First-principles data

| formula | case | method | remark | effective formation energy at 300 °C relative to the stoichiometric bulk crystal [eV] |
|---|---|---|---|---|
| Si monovacancy on C49 TiSi2(021) with Si termination | surface atoms displaced to the lowest-energy structure found in the as-cut cell | RPBE | not checked against measurements; its lowest form is 2 × Si vacancy plus Si adatom; may depend on the cell's size; uses lower magnetic states in which it wasn't relaxed | 0.38 |
| Mo adatom on the Al-terminated (201) surface of C2/m Al8Mo3 | ideal cut, cell with β = 101° | RPBE | not checked against measurements; its lowest form is Mo on Al's site plus Al adatom; may not be converged with the cell's size; uses lower magnetic states in which it wasn't relaxed; another, rearranged cut of this plane is lower; this ideal face wouldn't be stable in equilibrium | 0.53 |
| V_Mo on the Si-terminated C11b MoSi2(112) surface | surface atoms displaced to the lowest-energy structure found in the as-cut cell | PBEsol | not checked against measurements; its lowest form is Si vacancy plus Mo vacancy plus Si adatom; a lower form of the defect may exist; may depend on the cell's size; this form of the face wouldn't be stable in equilibrium; may not be converged with the cell's size | 1.56 |